First-principles data

clean Co(0001), reaction [C6H5N]H* + Hf(NMe2)4 → [C6H5N]Hf(NMe2)3* + HNMe2 (Hf(NMe2)4 = tetrakis(dimethylamido)hafnium) at a full inhibitor layer of aniline (bound by aniline → C6H6N* + ½ H2; 2.0 per nm²), less one molecule per cell,, 1.47 nm² cell by r²SCAN+rVV10 → shorter of the two reacting H-N distances at the TS 1.21 Å, reacting H-N distance at the transition state (longer of two) 1.42 Å, shorter of the two reacting Hf-N distances at the TS 2.29 Å, reacting Hf-N distance at the transition state (longer of two) 2.44 Å
dissociation equilibrium [Hg(NH3)(H2O)5]²⁺ ⇄ H⁺ + [Hg(NH3)(OH)(H2O)2]⁺ + 2 H2O in aqueous medium by ωB97M-V/SMD//B3LYP-D4 with 12 explicit outer waters plus a DLPNO-CCSD(T) correction found without them (remark: the same calculation in ωB97M-V/SMD missed its lab check; the method's mean absolute error on like measurements is 1.9 log units) → pK_a at 25 °C -1.6
aqueous-phase hydrolysis of the Si-O linkage by water in the Si(OH)2F-OSi(OH)3 cluster representing SiO2, 3 further explicit waters, in pure water, associative path by ωB97M-V/C-PCM//B3LYP-D4 (remark: this method missed its lab check) → overall free-energy barrier ΔG‡ (25 °C, largest climb from the reactants or any earlier minimum) 53.0 kJ/mol, common logarithm of the transition-state theory (TST) rate per bond per second in pure water at 25 °C 3.5
α-quartz GeO2 [P3121], interstitial H, with the pure elements as reservoirs by rev-vdW-DF2 with HSE06 band edges (remark: not checked against measurements) → E_form (E_F at midgap) -0.74 eV, defect charge state q (E_F at midgap) 1 e
substitutional Mo at the Nb site 4.1 Å below the Si-terminated NbSi2(10-12) surface by rev-vdW-DF2 → z(Mo) − z(top atoms of clean surface) -4.16 Å, Mo displacement from the ideal lattice site 0.02 Å, distance between Mo and the closest Si atom 2.59 Å, net Bader charge of Mo 0.22 e, greatest distance moved by a host atom 0.04 Å
a shorted capacitor of tetragonal (P4mm) PbTiO3 (001) between RuO2-ended SrRuO3(001) electrodes, 17 cation planes thick, ending in PbO, at -2% biaxial strain, cubic perovskite SrRuO3 strained to fit the film, abrupt single-domain model by PBEsol on r²SCAN+rVV10 geometries (remark: not checked against measurements; sensitive to spin; carriers spilled into the film in r2SCAN+rVV10, so barriers and fields reflect a pinned band edge, not the interface) → out-of-plane electric field in the film (negative when opposite to the polarization) -4.5 MV/cm
antipolar orthorhombic (Pbca) HfO2 with Sr on 3.12% of the cation sites and compensating vacancies on 1.56% of the O sites, clamped to the polar phase's (001) plane at +1% biaxial strain, in its own lowest orientation, one quasi-random Hf31SrO63 cell by GGA-PBEsol (remark: not checked against measurements) → total energy relative to the ferroelectric orthorhombic (Pca2_1) film -20.9 meV per formula unit
bare Cu(111), reaction WCl5 → WCl4* + Cl*, 0.88 nm² cell by RPBE//r²SCAN+rVV10 (remark: not checked against measurements) → E(adsorbed products) − E(separated reactants) -0.05 eV